We ran r²SCAN on the ordered Ga0.2Al0.8N(1 0 0) surface in I-4 (film thickness 10.4 Å) and found that its calculated direct band gap is 1.172 eV. When AgCuAl2S4 in I-42m is calculated with HSE, the calculated direct band gap is 2.583 eV and the hole conductivity effective mass (directional harmonic mean) is 0.629 m_0. When the Ba2PN3(0 0 1) surface in P-1 (film thickness 6.3 Å) is calculated with HISS+SOC, the calculated direct band gap is 1.374 eV. We ran r²SCAN on the (100) surface of In2Ga2AlN5 in C2 (3.7 Å film) and found that its calculated direct band gap is 1.570 eV. We ran GGA-PBEsol on the GaFrSSe(1 0 0) surface in P-1 (film thickness 5.5 Å) and found that its calculated direct band gap is 2.476 eV. When ordered Cd0.2Zn0.8Se0.2Te0.8 in Imm2 is calculated with HSEsol, the calculated direct band gap is 1.806 eV. When the In2BaTe4(1 0 0) surface in I422 (film thickness 12.7 Å) is calculated with HISS, the calculated direct band gap is 2.259 eV. We ran HISS on the IrP2(0 1 0) surface in P21/c (film thickness 5.8 Å) and found that its calculated direct band gap is 1.365 eV. When the (100) surface of ScCuOS in P4/nmm (3.6 Å film) is calculated with HISS, the calculated direct band gap is 2.833 eV. When the Zn2HgSe3(0 1 0) surface in Cc (film thickness 18.5 Å) is calculated with HSE, the calculated direct band gap is 1.738 eV. We ran HISS on the (110) surface of Cu2CdSiS2Se2 in Fmm2 (5.5 Å film) and found that its calculated direct band gap is 2.409 eV. When the Al2O3(10-10) surface in P63/mmc (film thickness 5.2 Å) is calculated with sX-LDA, the calculated direct band gap is 4.520 eV. Measurements on bulk Al2O3 (α, R-3c) find a band gap of 8.8 eV (300 K).